YLuH6O6 (P-6) | PBEsol (remark: doubtful: the cell is unstable against strain in DFT) | elastic stiffness coefficient c11: 119.2 GPa | elastic stiffness coefficient c12: 51.11 GPa | elastic stiffness coefficient c13: 67.16 GPa | elastic stiffness coefficient c33: 187.4 GPa | elastic stiffness coefficient c44: -26.16 GPa
YPd3Ge (P4mm) | PBEsol | elastic stiffness coefficient c33: 208.4 GPa | elastic stiffness coefficient c44: 43.69 GPa